Simulation summary

| Compound | Symmetry | Case | Functional | Remark | Result |
|---|---|---|---|---|---|
| Cd₂SnS₂Se | P3m1 | - | PBEsol | - | c44 34.21 GPa; ν (Hill average) 0.319; longitudinal wave velocity of the polycrystalline aggregate 4.252 km s⁻¹; transverse sound velocity v_t of the polycrystalline aggregate 2.192 km s⁻¹; θ_D from elastic constants 261.5 K |
| ScNb₂B₆ | P6/mmm | - | PET-MAD-S 1.6 (machine-learned potential) | - | c44 218.4 GPa; ν (Hill average) 0.140; longitudinal wave velocity of the polycrystalline aggregate 8.813 km s⁻¹; transverse sound velocity v_t of the polycrystalline aggregate 5.701 km s⁻¹; θ_D from elastic constants 881.2 K |
| Hf₂Pt₉Ga | P4/mmm | neutral vacant Pt site (Va_Pt) (site 1 of 4), 24-atom cell, from the pure elements | N12 | doubtful: it includes the strain energy of another functional's geometry | defect formation enthalpy ΔH_f 1.78 eV |
| Y₃Sc₂ | R3̄m | neutral vacant Sc site (Va_Sc), 35-atom cell, Y-rich | PBEsol | - | defect formation enthalpy ΔH_f 1.84 eV |
| Ti3RuPd4 | P4/mmm | neutral Ti-on-Ru antisite, 32-atom cell, from the pure elements | MACE-MPA-0 (machine-learned potential) | - | defect formation enthalpy ΔH_f 1.02 eV |
| AgCu₄In | F4̄3m | neutral vacant Ag site (Va_Ag), 24-atom cell, from the pure elements | PBEsol | - | defect formation enthalpy ΔH_f 1.02 eV |
| AuCoF6 | - | neutral Au vacancy in a sheet, 32-atom cell | LDA+U | - | cell spin magnetic moment 13 Bohr magnetons; largest single-site spin moment (m_max) 2.437 Bohr magnetons |
| Fe₄NiAl₅ | P4/mmm | - | HSE06 | - | net magnetic moment μ 0.54 μB per atom |
| ordered GeS₀.₅Se₀.₅ | Pmc2₁ | isolated sheet, 1 layer | rev-vdW-DF2 | - | electron affinity (EA) 3.51 eV |
| V₁₁Cr | Cmmm | (010) surface, 12.5 Å film | SOGGA | - | workfunction 4.82 eV |
| BeAg2SnS4 | I-42m | Ga substituting for Sn, 1 in 4 | r²SCAN | - | lattice constant a 5.213 Å; length of lattice vector c 12.21 Å; ⟨d⟩ from the doped site to its 4 NNs 2.299 Å; volumetric strain based on volume per atom -1.962 % |
| ErOs2Si2 | I4/mmm | - | HSE06 | - | net magnetic moment μ 0.63 μB per atom |
| YCu3P2 | P-3m1 | - | optB88-vdW | - | near-Fermi-level density of states (DOS, window half-width ≈ 0.4 eV) 0.106 states/eV per atom |
| NbW₂Mo₃ | Cmmm | (010) surface, 9.5 Å film | r²SCAN | - | average nearest-neighbor distance 2.658 Å; film thickness t from the outermost nuclear positions 7.705 Å; shortest interatomic distance 2.619 Å |
| TeO3 | R-3c | Re substituting for Te, 1 in 8 | r²SCAN | - | lattice constant a 4.960 Å; length of lattice vector c 13.11 Å; ⟨d⟩ from the doped site to its 6 NNs 1.881 Å; volumetric strain based on volume per atom 0.883 % |
| Sc₆RuP₂ | P6̄2m | - | PBEsol | - | near-Fermi-level density of states (DOS, window half-width ≈ 0.2 eV) 1.150 states/eV per atom; polycrystalline shear modulus in the Voigt-Reuss-Hill approximation 44.23 GPa; Hill-averaged Young's modulus 115.1 GPa; c11 148.0 GPa; c12 87.81 GPa; c13 67.01 GPa |
| ordered CaTa₁.₅Nb₀.₅Ru₃ | I4mm | - | SevenNet-l3i5 (machine-learned potential) | - | average volume per atom 17.4 Å³/atom |
| La₂GeI₂ | - | isolated sheet | r²SCAN | - | lattice constant a 4.503 Å; out-of-plane distance between the outermost atoms 7.481 Å |
| MgMnCr₄Se₈ | F4̄3m | neutral Mg self-interstitial (Mgᵢ), 28-atom cell, from the pure elements | PBEsol | - | defect formation enthalpy ΔH_f 0.11 eV |
| ordered PbSe₀.₈Te₀.₂ | Immm | - | PET-OMat-S (machine-learned potential) | - | average volume per atom 31.1 Å³/atom |
| ZrNb3N4 | P-6m2 | (11-20) surface, 4.5 Å film | r2SCAN+D3(BJ)-ATM+SOC | - | near-Fermi-level density of states (DOS, window half-width ≈ 0.2 eV) 0.677 states/eV per atom |
| ordered Rb₀.₅Na₀.₅MgBi | P4mm | Li substituting for Mg (Li_Mg), 1 in 8 | HSE06 | doubtful: it includes the strain energy of another functional's geometry | substitution energy E_sub 0.40 eV |
| CaOCl | C2/m | - | LDA | doubtful | effective mass of electrons 1.36 m0 |
| ZrFeSb | P6₃mc | (112̄0) surface, 6.5 Å film | PBEsol+DMFT | - | max. long-lived d moment (PM state) 2.025 Bohr magnetons; largest instantaneous d-shell magnetic moment 2.406 Bohr magnetons |
| RuPt₄NiSi₄ | Pm | - | HSE06 | - | near-Fermi-level density of states (DOS, window half-width ≈ 0.4 eV) 0.313 states/eV per atom |
| ordered In₀.₆Al₀.₄Sb | I4̄m2 | neutral vacant In site (Va_In) (site 1 of 2), 30-atom cell, from the pure elements | PBEsol | - | defect formation enthalpy ΔH_f 2.18 eV |
| half-Heusler ZrNiGe | - | - | HSEsol+SOC | - | effective mass of electrons 0.50 m0 |
| Fe₃CoPtNi₃ | P4mm | Cu substituting for Ni (Cu_Ni) (next to 4 Fe, 4 Ni and 4 Pt), 1 in 12 | PBEsol | - | substitution energy E_sub 0.18 eV |
| chalcopyrite CuBSe₂ | - | Al substituting for Cu (Al_Cu), 1 in 10 | r2SCAN+D3(BJ) | - | calculated largest E_g near the Fermi energy 1.065 eV; calculated highest occupied to lowest unoccupied eigenvalue gap 0.000 eV |
| BaAg₂ | P6/mmm | (112̄0) surface, 14.4 Å film | r2SCAN+SOC | doubtful: it includes the strain energy of another functional's geometry | surface energy per unit area 0.67 J/m^2 |
| Ba₃SrNb₂O₉ | P3̄m1 | Cs substituting for Ba (Cs_Ba) (12-fold site), 1 in 9 | HSE06 | - | calculated largest E_g near the Fermi energy 3.854 eV; cell spin magnetic moment 1 Bohr magnetons; largest single-site spin moment (m_max) 0.157 Bohr magnetons |
| In₃Ga₃SSe₅ | Cm | - | SevenNet-l3i5+D3(BJ) (machine-learned potential) | - | B_0 27 GPa |